compound; symmetry; system; functional; remark; result
cubic NiAl; Pm-3m, No. 221; suspended (110)-oriented film, 0.4 nm in thickness,, 2-atomic-layer-thick film; RPBE on rescaled r2SCAN geometries; this method missed its lab check on elements' work functions; work function 4.64 eV
an adlayer of PF3 on Mo(110); -; 1.12 nm² cell; rev-vdW-DF2; "at best metastable in rev-vdW-DF2; a forced packing, past saturation"; "work function (7.1 per nm²) 5.63 eV; mean Bader charge per adsorbate (7.1 per nm²) -0.32 e"